crystalline TaTiN<sub>2</sub>/a-HfSiO<sub>4</sub> gate stack, with 4.5 interfacial O atoms per nm² by r²SCAN with HSE06 band edges (remark: a learned potential made the glass; doubtful) → p-type barrier height 3.665 eV
crystalline Re/a-Al<sub>2</sub>O<sub>3</sub> gate stack, with 4.5 interfacial O atoms per nm² by r²SCAN with HSE06 band edges (remark: a learned potential made the glass; doubtful) → p-type barrier height 3.713 eV
amorphous Tm0.7La0.3O1.29N0.14 on GaN by r²SCAN with hybrid band edges (remark: a learned potential made the glass; 4f levels left out) → valence band discontinuity ΔE<sub>v</sub> (positive if higher in GaN) -0.629 eV
crystalline HfTaC2 on amorphous HfO2 with 7 O/nm² between them by r²SCAN with HSE06 band edges (remark: a learned potential made the glass; doubtful) → p-type barrier height 4.181 eV
a-Al<sub>0.6</sub>Be<sub>0.4</sub>O<sub>1.3</sub> on a GaN substrate by r²SCAN with hybrid band edges (remark: a learned potential made the glass) → valence band discontinuity ΔE<sub>v</sub> (positive if higher in GaN) 1.807 eV
crystalline TaTiN<sub>2</sub>/a-ZrO<sub>2</sub> gate stack, with 2 interfacial O atoms per nm² by r²SCAN with HSE06 band edges (remark: a learned potential made the glass; doubtful) → p-type barrier height 3.988 eV
crystalline PtRe/a-Al<sub>2</sub>O<sub>3</sub> gate stack, with 7 interfacial O atoms per nm² by r²SCAN with HSE06 band edges (remark: a learned potential made the glass; doubtful) → p-type barrier height 2.133 eV
Sn<sub>3</sub>Ru/a-Al<sub>2</sub>O<sub>3</sub> gate stack by r²SCAN with HSE06 band edges (remark: a learned potential made the glass; doubtful) → p-type barrier height 3.91 eV